DFT results

Mo2N (P42/mnm); r2SCAN-L; density of electronic states g(E) within roughly 0.2 eV on either side of the Fermi level 0.745 states/eV per atom
MoSnSSe3 (Pm); DFT-HSE06 (remark: doubtful: the average over energy may be far from the value at the Fermi level itself, and can even change the other way); density of electronic states g(E) within roughly 0.2 eV on either side of the Fermi level 0.197 states/eV per atom
Zr2Hf3C4N (R3m), on the lattice of Hf3V2C4N; DFT-PBEsol; density of electronic states g(E) within roughly 0.2 eV on either side of the Fermi level 0.160 states/eV per atom
SnBeGe2As4 (I-42m); DFT-PBEsol; density of electronic states g(E) within roughly 0.2 eV on either side of the Fermi level 0.445 states/eV per atom
Fe2Nb2Sc2SiGe3 (Cm), +1.5% biaxial strain in the (100) plane; DFT-HSE06; density of electronic states g(E) within roughly 0.2 eV on either side of the Fermi level 0.438 states/eV per atom; ΔE vs. the undeformed cell 6.076 meV per atom; avg. in-plane stress (+ = tension) 4.093 GPa
HgGaSe2 (I4/mcm), at 8 GPa; SCAN; density of electronic states g(E) within roughly 0.2 eV on either side of the Fermi level 0.389 states/eV per atom
Cd3PtGa3Ge2 (P-62m); LAK (remark: doubtful); density of electronic states g(E) within roughly 0.2 eV on either side of the Fermi level 0.377 states/eV per atom
MAX-phase GaV2C; DFT-r2SCAN; density of electronic states g(E) within roughly 0.2 eV on either side of the Fermi level 0.568 states/eV per atom; polycrystalline shear modulus in the Voigt-Reuss-Hill approximation 132.6 GPa; VRH Young's modulus 321.9 GPa; elastic tensor component C11 349.4 GPa; elastic tensor component C12 77.52 GPa; elastic tensor component C13 127.2 GPa
MgZnSiAl2 (I4mm), +1% uniaxial strain along [110]; r2SCAN+D4; density of electronic states g(E) within roughly 0.2 eV on either side of the Fermi level 0.291 states/eV per atom; ΔE vs. the undeformed cell 0.342 meV per atom; stress along the uniaxial loading direction (positive for tension) 0.690 GPa
Ru2NiAl (Fm-3m), -0.5% biaxial strain in the (001) plane; DFT-r2SCAN; density of electronic states g(E) within roughly 0.2 eV on either side of the Fermi level 1.089 states/eV per atom; average electron speed at the Fermi level 2.818 10⁵ m/s; ΔE vs. the undeformed cell 0.588 meV per atom; avg. in-plane stress (+ = tension) -1.279 GPa
GaZnPdPt (P4mm), on the lattice of PtPdAgGa; HSEsol; density of electronic states g(E) within roughly 0.2 eV on either side of the Fermi level 0.231 states/eV per atom; average electron speed at the Fermi level 9.178 10⁵ m/s
Sn2In2O5 (P-3m1), on the lattice of In2Zn2O5; rev-vdW-DF2; density of electronic states g(E) within roughly 0.2 eV on either side of the Fermi level 0.083 states/eV per atom
Fe3Cd2Ge (R-3m); WC; density of electronic states g(E) within roughly 0.2 eV on either side of the Fermi level 0.780 states/eV per atom; spin polarization near the Fermi level -61.61 %; largest single-site spin moment (m_max) 2.122 μB
Ni4ZrSb (F-43m), +2.4% biaxial strain in the (001) plane; DFT-r2SCAN; density of electronic states g(E) within roughly 0.2 eV on either side of the Fermi level 0.330 states/eV per atom; spin polarization near the Fermi level -66.20 %; largest single-site spin moment (m_max) 0.324 μB
Bi2In2Au5Co (P3m1); BEEF-vdW (remark: doubtful); density of electronic states g(E) within roughly 0.2 eV on either side of the Fermi level 0.501 states/eV per atom
Ni2CaSb2 (I4/mmm); DFT (LDA); density of electronic states g(E) within roughly 0.2 eV on either side of the Fermi level 0.477 states/eV per atom
Ir2SrP2 (I4/mmm), -3% uniaxial strain along [110]; SG4; density of electronic states g(E) within roughly 0.2 eV on either side of the Fermi level 0.385 states/eV per atom; ΔE vs. the undeformed cell 16.78 meV per atom; stress along the uniaxial loading direction (positive for tension) -10.24 GPa
Ge3SSe3Te2 (Cm); r2SCAN+rVV10; density of electronic states g(E) within roughly 0.2 eV on either side of the Fermi level 0.329 states/eV per atom
Pt3Sc2Ca (P4/mmm); DFT-HSE06; density of electronic states g(E) within roughly 0.2 eV on either side of the Fermi level 0.409 states/eV per atom
L21 SnCuNi2, -0.75% uniaxial strain along [001]; DFT-PBEsol; density of electronic states g(E) within roughly 0.2 eV on either side of the Fermi level 0.536 states/eV per atom; average electron speed at the Fermi level 6.235 10⁵ m/s; ΔE vs. the undeformed cell 0.040 meV per atom; stress along the uniaxial loading direction (positive for tension) -0.084 GPa
Ga2NiCu3Au2 (Amm2), on the lattice of Au2Cu3NiSn2; DFT-HSE06; density of electronic states g(E) within roughly 0.2 eV on either side of the Fermi level 0.323 states/eV per atom
Ti3MoIn2 (Cmmm); r2SCAN+SOC; density of electronic states g(E) within roughly 0.2 eV on either side of the Fermi level 0.381 states/eV per atom
SnTe2 (R-3m); r2SCAN+D3(BJ); density of electronic states g(E) within roughly 0.2 eV on either side of the Fermi level 0.326 states/eV per atom
ZnNaCs2F6 (Fm-3m), -1% biaxial strain in the (111) plane; DFT-HSE06 (remark: doubtful: the average over energy may be far from the value at the Fermi level itself, and can even change the other way); density of electronic states g(E) within roughly 0.2 eV on either side of the Fermi level 0.841 states/eV per atom
BiPd6As (R-3m), +1.5% uniaxial strain along [0001]; DFT-PBEsol; density of electronic states g(E) within roughly 0.2 eV on either side of the Fermi level 0.613 states/eV per atom; ΔE vs. the undeformed cell 1.783 meV per atom; stress along the uniaxial loading direction (positive for tension) 2.296 GPa
CoAl2 (I4/mmm), on the lattice of RuAl2; DFT-PBEsol; density of electronic states g(E) within roughly 0.2 eV on either side of the Fermi level 0.589 states/eV per atom; average electron speed at the Fermi level 2.539 10⁵ m/s; spin polarization near the Fermi level -47.37 %; largest single-site spin moment (m_max) 0.284 μB
Zr2HfSTe5 (Cm), -0.5% biaxial strain in the (001) plane; vdW-DF3-opt1; density of electronic states g(E) within roughly 0.2 eV on either side of the Fermi level 0.237 states/eV per atom
CuPt5 (P-62m), +1.8% shear strain between [0001] and [1-100]; r2SCAN+SOC; density of electronic states g(E) within roughly 0.2 eV on either side of the Fermi level 1.472 states/eV per atom
MoTa3N2 (P3m1), +3% biaxial strain in the (0001) plane, other dimensions held; optB88-vdW; density of electronic states g(E) within roughly 0.2 eV on either side of the Fermi level 0.561 states/eV per atom
hcp Hf (P63/mmc); SCAN; density of electronic states g(E) within roughly 0.2 eV on either side of the Fermi level 0.721 states/eV per atom; average electron speed at the Fermi level 4.000 10⁵ m/s
Sn2HfTe6 (C2/m), -1% uniaxial strain along [001]; MS-B86bl (remark: doubtful); density of electronic states g(E) within roughly 0.2 eV on either side of the Fermi level 0.480 states/eV per atom
Mn4C (Pm-3m), on the lattice of Mn4N; LDA+SOC; density of electronic states g(E) within roughly 0.2 eV on either side of the Fermi level 1.969 states/eV per atom; largest single-site spin moment (m_max) 3.265 μB; maximum absolute site-resolved orbital moment m_orb 0.029 μB